{"compound": "SrAs2O6", "space_group": "P-31m", "method": "the Bethe-Salpeter equation (on r2SCAN's bands)", "E(S1) − E(T1) [meV]": 253.7, "BSE-calculated electron–hole binding energy of the lowest-lying spin-singlet exciton [eV]": 0.941, "splitting between the lowest singlet and the lowest bright exciton [meV]": 166, "offset above S1 of the lowest singlet exciton that is not optically dark [meV]": 166}
{"compound": "Cs3RhClF5", "space_group": "No. 11", "method": "the Bethe-Salpeter equation (on r2SCAN's bands)", "E(S1) − E(T1) [meV]": 559.7, "BSE-calculated electron–hole binding energy of the lowest-lying spin-singlet exciton [eV]": 3.794, "offset above S1 of the lowest singlet exciton that is not optically dark [meV]": 3130}
{"compound": "Hg(NH2)Cl (ammoniated mercury)", "space_group": "No. 51", "method": "the Bethe-Salpeter equation (on r2SCAN's bands)", "E(S1) − E(T1) [meV]": 116.9, "BSE-calculated electron–hole binding energy of the lowest-lying spin-singlet exciton [eV]": 0.483}
{"compound": "Cs4RbAu2Cl3", "space_group": "No. 123", "method": "the Bethe-Salpeter equation (on r2SCAN's bands)", "E(S1) − E(T1) [meV]": 367.2, "BSE-calculated electron–hole binding energy of the lowest-lying spin-singlet exciton [eV]": 0.543, "splitting between the lowest singlet and the lowest bright exciton [meV]": 210, "offset above S1 of the lowest singlet exciton that is not optically dark [meV]": 210}
{"compound": "SiB3N3H4", "space_group": "P21/c", "method": "the Bethe-Salpeter equation (on r2SCAN's bands)", "E(S1) − E(T1) [meV]": 109.3, "BSE-calculated electron–hole binding energy of the lowest-lying spin-singlet exciton [eV]": 0.798, "splitting between the lowest singlet and the lowest bright exciton [meV]": 39, "offset above S1 of the lowest singlet exciton that is not optically dark [meV]": 39}
{"compound": "ThNCl (thorium nitride chloride)", "space_group": "No. 129", "method": "the Bethe-Salpeter equation (on r2SCAN's bands)", "E(S1) − E(T1) [meV]": 23.0, "BSE-calculated electron–hole binding energy of the lowest-lying spin-singlet exciton [eV]": 0.315}
{"compound": "forsterite (magnesium orthosilicate)", "space_group": "No. 62", "method": "the Bethe-Salpeter equation (on r2SCAN's bands)", "E(S1) − E(T1) [meV]": 100.3, "BSE-calculated electron–hole binding energy of the lowest-lying spin-singlet exciton [eV]": 0.751, "splitting between the lowest singlet and the lowest bright exciton [meV]": 500, "offset above S1 of the lowest singlet exciton that is not optically dark [meV]": 500}
{"compound": "SrV2O6 (strontium metavanadate)", "space_group": "No. 62", "method": "the Bethe-Salpeter equation (on r2SCAN's bands)", "E(S1) − E(T1) [meV]": 155.4, "BSE-calculated electron–hole binding energy of the lowest-lying spin-singlet exciton [eV]": 1.509, "splitting between the lowest singlet and the lowest bright exciton [meV]": 565, "offset above S1 of the lowest singlet exciton that is not optically dark [meV]": 117}